| crystal | space group | system | functional | remark | effective mass of electrons [m₀] | experimental value |
|---|---|---|---|---|---|---|
| rutile O$_{2}$Sn | - | +3% biaxial strain parallel to (100), zero out-of-plane strain | PBEsol | doubtful: the gap is so narrow that the bands may be inverted | 0.13 | unstrained O2Sn (P42/mnm): electron mass 0.3 m_e (density-of-states) |
| α-F$_{2}$Kr | - | at 0.5 gigapascals | r²SCAN+D3(BJ) | - | 1.04 | - |
| RbTe | No. 55 | - | r2SCAN | - | 0.93 | - |
| Ga$_{2}$O$_{4}$Zn spinel | - | +1.5% (001) biaxial strain | r2SCAN | - | 0.26 | - |